Computed values

CuZnO2 in P3m1, neutral Zn-on-Cu antisite (site 3 of 3), 48-atom cell, from the pure elements | DFT-r2SCAN | E_form -2.02 eV
gallium aluminum oxide GaAlO3 in R32, neutral H at an interstitial site, 40-atom cell, chemical potentials of the pure elements | DFT-PBEsol | E_form 3.20 eV
potassium silver selenide KAg3Se2 in C2/m, neutral vacancy on the Ag sublattice (next to 7 Ag and 3 Se), 36-atom cell, chemical potentials of the pure elements | MACE-MPA-0 (machine-learned potential) | E_form 0.17 eV
Sn in Fm-3m, neutral Sn vacancy, 27-atom cell, from the pure elements | DFT-r2SCAN (remark: doubtful) | E_form 0.15 eV; vs experiment: Sn (β, I41/amd): vacancy formation energy 0.51 eV
TaMoS2Se2 in P-6m2, neutral S-on-Se antisite, 24-atom cell, from the pure elements | SCAN (remark: doubtful: it includes the strain energy of another functional's geometry) | E_form -0.44 eV
GaB2As3 in P3m1, neutral B antisite on the As site (site 5 of 6), 36-atom cell, chemical potentials of the pure elements | DFT (LDA) (remark: doubtful: it includes the strain energy of another functional's geometry) | E_form 2.16 eV
barium niobium titanium oxide Ba2NbTiO6 in P4/mmm, neutral vacancy on the Ba sublattice, 30-atom cell, chemical potentials of the pure elements | DFT-PBEsol | E_form 4.00 eV
ordered Ge0.5Si2.5N4 in I-4, neutral vacancy on the N sublattice (next to 1 Ge and 2 Si), 28-atom cell, chemical potentials of the pure elements | PET-OMat-S (machine-learned potential) | E_form 3.60 eV